Simulation summary

At the GGA-PBEsol level, interstitial O in a TiN(111)/m-HfO2(001)/TiN(111) stack (separation of 0.9 Å from the electrode's top atomic plane facing interface 1, areal concentration 6.3×10¹³ cm⁻²) (remark: one site in one model; not checked against measurements) shows a defect formation energy at the electrode Fermi level, referenced to O2 molecules of -5.13 eV.